Hf3ZrTi5 (P-62m), (10-10) surface
functional: r2SCAN meta-GGA
remark: on the HfTi2 side of (10−10), next to Ti
r2SCAN activation energy for CH$_{4}$ dissociation from the gas phase: 0.27 eV
transition-state (TS) energy for CH$_{4}$ splitting at the r2SCAN level: 0.27 eV
r2SCAN dissociative adsorption energy of CH$_{4}$ (adjacent fragments): -1.04 eV